formula  space group  case  functional  remark  result
a-SiC:H (42 at.% H, Si40C44H60)  -  one He atom, bottleneck in one amorphous cell, ringed by 14 Si and 14 C atoms, centred 1.23 Å from the closest atom of the unperturbed matrix, shortest contact d(He–H) = 1.78 Å, at the TS  r²SCAN+rVV10  the glass is a bond-switching model  He Bader charge -0.03 e; maximum host-atom displacement 0.69 Å; ΔE_strain of the amorphous host 0.28 eV
HfO2 (amorphous)  -  one He atom, static geometry at the minimum-energy site of one simulation cell, centre 2.31 Å from the closest atom of the guest-free glass, closest contact He···O = 2.39 Å  r²SCAN+rVV10  a learned potential made the glass  He Bader charge -0.03 e; maximum host-atom displacement 0.09 Å; ΔE_strain of the amorphous host 0.03 eV
amorphous SiO2 with one OH group to six Si (modelled as Si36O75H6)  -  one He atom, at one cell's bottleneck, in a ring of 9 Si and 9 O atoms, centred 2.05 Å from the nearest atom of the undisturbed glass, closest contact He to O 2.33 Å, at the transition state  r²SCAN+rVV10  the glass is a bond-switching model  He Bader charge -0.02 e; maximum host-atom displacement 0.37 Å; ΔE_strain of the amorphous host 0.09 eV
Nb2O5 (amorphous)  -  one He atom, static geometry at the minimum-energy site of one simulation cell, centre 2.78 Å from the closest atom of the guest-free glass, closest contact He···O = 2.81 Å  r²SCAN+rVV10  a learned potential made the glass  He Bader charge -0.01 e; maximum host-atom displacement 0.03 Å; ΔE_strain of the amorphous host 0.00 eV
Mo  Im-3m, No. 229  He_{i} diffusion, at the highest-energy saddle point for 3D diffusion, He coordinated by 3 Mo  r2SCAN meta-GGA  -  Bader charge on He -0.18 e; He Bader volume 3.4 Å^3
SiC  P6_3mc, No. 186  interstitial helium at the (0001) quadruple Shockley stacking fault, (4,4) in Zhdanov notation,, 4H stacking, Zhdanov indices ordered towards the Si face, total charge 0 e  r²SCAN (VASP)  -  Bader partial charge of helium at the most energetically favourable position within or adjacent to the fault -0.1 e; distance from He to its nearest Si neighbor at the most energetically favorable site within or next to the fault 2.010 Å; Bader charge on He in the bulk-like region far from the fault -0.1 e; distance from He to its nearest Si neighbor in the bulk-like region far from the fault 2.011 Å; defect relaxation volume away from the fault, in the bulk-like region 3.4 Å^3
InGaZnO4 (amorphous)  -  one He atom, static geometry at the minimum-energy site of one simulation cell, centre 2.49 Å from the closest atom of the guest-free glass, closest contact He···O = 2.55 Å  r²SCAN+rVV10  a learned potential made the glass  He Bader charge -0.03 e; maximum host-atom displacement 0.08 Å; ΔE_strain of the amorphous host 0.01 eV
FSG dielectric (SiOF) with [F] = 7 at.% (Si36F8O68)  -  one He atom, saddle-point configuration at one amorphous cell's Si8O8 ring bottleneck, nearest atom 2.41 Å from the center in the gas-free matrix, minimum penetrant–matrix distance He–O 2.52 Å  r²SCAN+rVV10  the glass is a bond-switching model  He Bader charge -0.01 e; maximum host-atom displacement 0.12 Å; ΔE_strain of the amorphous host 0.02 eV